* rhombohedral Ag1 Bi2 Te4 (space group R-3m): r²SCAN+rVV10 calculated density 7.19 g/cm³, formation energy with respect to competing phases 37 meV per atom, E<sub>coh</sub> 2.78 eV atom⁻¹, DOS at E<sub>F</sub> 0.17 per eV per atom
* W2MoO7 (space group P1): r²SCAN+U+rVV10 calculated smallest direct band-gap energy E<sub>g</sub>,dir 0.57 eV
* triclinic Co13 K11 O24 (space group P1): r²SCAN+U V/N 15 A^3/atom
* Cu2CrO5 (space group C2/m): r²SCAN+U calculated density 4.30 g/cm³
* tetragonal Ba1 Bi2 Ge1 (space group I-42d), (1 1 2) surface: r²SCAN+rVV10 γ<sub>surf</sub> 0.4 J m⁻²
* LaCo2Ni3 (space group Pmma), double counting: fixed, bands: r2scan, kelvin: 600: r²SCAN+DMFT at 600 K with a fixed double counting, paramagnetic PM-state E<sub>gap</sub> (DMFT) 0.0 eV, largest long-lived local moment along one axis in paramagnetic DMFT 0.78 Bohr magnetons, maximum instantaneous local moment along a single axis (DMFT) 1.54 Bohr magnetons
* tetragonal O1 V1 (space group P4<sub>2</sub>/mmc): r²SCAN+U calculated density 4.59 g/cm³, formation energy with respect to competing phases 358 meV per atom; vs measured: O1 V1 (Fm-3m): density = 5.758 g/cm³
* tetragonal Co2 Th1 (space group I4<sub>1</sub>/amd): DFT-r2SCAN shear modulus G 27 GPa, modulus of elasticity 75 GPa
* rhombohedral Fe3 O10 Rb1 V2 (space group R3): r²SCAN+U V/N 15 A^3/atom
* hexagonal Ge3 Mo1 N3 (space group P-6m2): DFT-r2SCAN calculated density 6.06 g/cm³, formation energy with respect to competing phases 113 meV per atom, E<sub>coh</sub> 4.67 eV atom⁻¹, DOS at E<sub>F</sub> 0.14 per eV per atom
* triclinic Sb2 Si1 Te5 (space group P-1): r²SCAN+rVV10 magnetic moment per atom 0.0 μB/atom
* rhombohedral In1 Mn6 Nb2 Ti4 (space group R-3m): DFT-r2SCAN calculated density 6.65 g/cm³, E<sub>coh</sub> 4.17 eV atom⁻¹, DOS at E<sub>F</sub> 0.814 per eV per atom